DFT results

AgMg2GaSe4 [Pmn21], +2.4% biaxial strain in the (010) plane by r2SCAN → computed VBM–CBM gap 1.86 eV